Simulation summary

MnP2O6 (space group C2/c), at 300 K
functional: r2SCAN+U
frequency at which the normalised accumulated lattice thermal conductivity reaches 50%: 76 1/cm
frequency at which the normalised accumulated lattice thermal conductivity reaches 90%: 248 1/cm

AgH3C5O3S (space group P-1), at 300 K
functional: r2SCAN
frequency at which the normalised accumulated lattice thermal conductivity reaches 90%: 92 1/cm

MoO(SO4) (space group P-1), at 300 K
functional: r2SCAN+U
frequency at which the normalised accumulated lattice thermal conductivity reaches 90%: 155 1/cm

gillespite-type SrCrSi4O10, at 300 K
functional: r2SCAN+U
frequency at which the normalised accumulated lattice thermal conductivity reaches 50%: 108 1/cm

α-Cu2P2O7 (space group C2/c), at 300 K
functional: r2SCAN
frequency at which the normalised accumulated lattice thermal conductivity reaches 90%: 245 1/cm

CsMn(CN)3 (space group Fm-3m), at 600 K
functional: r2SCAN
frequency at which the normalised accumulated lattice thermal conductivity reaches 90%: 347 1/cm

ThB2O5 (space group C2/c), at 300 K
functional: r2SCAN
frequency at which the normalised accumulated lattice thermal conductivity reaches 90%: 166 1/cm

Na2PdC2 (space group P-3m1), at 300 K
functional: r2SCAN
frequency at which the normalised accumulated lattice thermal conductivity reaches 90%: 382 1/cm

scheelite-type KTcO4 (space group I41/a), at 300 K
functional: r2SCAN
frequency at which the normalised accumulated lattice thermal conductivity reaches 50%: 46 1/cm
frequency at which the normalised accumulated lattice thermal conductivity reaches 90%: 368 1/cm

calcium scandium silicate garnet, at 300 K
functional: r2SCAN
frequency at which the normalised accumulated lattice thermal conductivity reaches 50%: 69 1/cm
frequency at which the normalised accumulated lattice thermal conductivity reaches 90%: 219 1/cm

Na2BSO4F3 (space group P-1), at 300 K
functional: r2SCAN
frequency at which the normalised accumulated lattice thermal conductivity reaches 90%: 153 1/cm

berlinite (aluminum orthophosphate) (space group P3_121), at 600 K
functional: r2SCAN
frequency at which the normalised accumulated lattice thermal conductivity reaches 50%: 75 1/cm
frequency at which the normalised accumulated lattice thermal conductivity reaches 90%: 332 1/cm

AgFe3(SO4)2(OH)6 (space group R-3m), at 300 K
functional: r2SCAN+U
frequency at which the normalised accumulated lattice thermal conductivity reaches 50%: 90 1/cm
frequency at which the normalised accumulated lattice thermal conductivity reaches 90%: 372 1/cm

ZnH2Se2O8 (space group P2_1/c), at 300 K
functional: r2SCAN
frequency at which the normalised accumulated lattice thermal conductivity reaches 50%: 48 1/cm
frequency at which the normalised accumulated lattice thermal conductivity reaches 90%: 160 1/cm

Cs2PtTeO6 (space group P-3m1), at 300 K
functional: r2SCAN
frequency at which the normalised accumulated lattice thermal conductivity reaches 50%: 184 1/cm
frequency at which the normalised accumulated lattice thermal conductivity reaches 90%: 329 1/cm

Mg4P6N12Se (space group I-43m), at 300 K
functional: r2SCAN
frequency at which the normalised accumulated lattice thermal conductivity reaches 50%: 69 1/cm
frequency at which the normalised accumulated lattice thermal conductivity reaches 90%: 191 1/cm

K4Ru2OCl10 (tetrapotassium decachloro-μ-oxodiruthenate) (space group I4/mmm), at 300 K
functional: r2SCAN+rVV10
frequency at which the normalised accumulated lattice thermal conductivity reaches 90%: 166 1/cm

quadruple perovskite CaCu3Mn4O12 (space group Im-3), at 300 K
functional: r2SCAN+U
frequency at which the normalised accumulated lattice thermal conductivity reaches 50%: 81 1/cm
frequency at which the normalised accumulated lattice thermal conductivity reaches 90%: 239 1/cm

GeO2 (germanium oxide) (space group I-4m2), at 600 K
functional: r2SCAN
frequency at which the normalised accumulated lattice thermal conductivity reaches 90%: 163 1/cm

Ca3Rh2Ge3O12 (space group Ia-3d), at 300 K
functional: r2SCAN
frequency at which the normalised accumulated lattice thermal conductivity reaches 50%: 59 1/cm
frequency at which the normalised accumulated lattice thermal conductivity reaches 90%: 148 1/cm

anti-bixbyite trimagnesium diarsenide, at 600 K
functional: r2SCAN
frequency at which the normalised accumulated lattice thermal conductivity reaches 50%: 41 1/cm
frequency at which the normalised accumulated lattice thermal conductivity reaches 90%: 101 1/cm

BiP3O9 (space group P21/c), at 600 K
functional: r2SCAN
frequency at which the normalised accumulated lattice thermal conductivity reaches 90%: 744 1/cm

C4H8Cl2CoO2 (space group C2/c), at 300 K
functional: r2SCAN+rVV10
frequency at which the normalised accumulated lattice thermal conductivity reaches 90%: 175 1/cm

Zn4P6N12Se (space group I-43m), at 300 K
functional: r2SCAN
frequency at which the normalised accumulated lattice thermal conductivity reaches 50%: 59 1/cm
frequency at which the normalised accumulated lattice thermal conductivity reaches 90%: 158 1/cm

La2O2(CO3) (lanthanum dioxycarbonate) (space group C2/c), at 300 K
functional: r2SCAN
frequency at which the normalised accumulated lattice thermal conductivity reaches 90%: 122 1/cm

Zn4P6ON12 (space group I-43m), at 300 K
functional: r2SCAN
frequency at which the normalised accumulated lattice thermal conductivity reaches 50%: 69 1/cm
frequency at which the normalised accumulated lattice thermal conductivity reaches 90%: 119 1/cm

filled skutterudite CeFe4P12 (space group Im-3), at 300 K
functional: r2SCAN
frequency at which the normalised accumulated lattice thermal conductivity reaches 50%: 145 1/cm
frequency at which the normalised accumulated lattice thermal conductivity reaches 90%: 264 1/cm

GaPO3S (space group P1), at 300 K
functional: r2SCAN
frequency at which the normalised accumulated lattice thermal conductivity reaches 50%: 53 1/cm
frequency at which the normalised accumulated lattice thermal conductivity reaches 90%: 119 1/cm

high-temperature barium metasilicate, at 300 K
functional: r2SCAN
frequency at which the normalised accumulated lattice thermal conductivity reaches 50%: 119 1/cm

YGG (YGG), at 600 K
functional: r2SCAN
frequency at which the normalised accumulated lattice thermal conductivity reaches 50%: 53 1/cm
frequency at which the normalised accumulated lattice thermal conductivity reaches 90%: 114 1/cm

Sn(NH2)2F2 (space group C2/m), at 300 K
functional: r2SCAN+rVV10
frequency at which the normalised accumulated lattice thermal conductivity reaches 90%: 359 1/cm

Cd3Al2Si3O12 garnet, at 600 K
functional: r2SCAN
frequency at which the normalised accumulated lattice thermal conductivity reaches 50%: 56 1/cm
frequency at which the normalised accumulated lattice thermal conductivity reaches 90%: 311 1/cm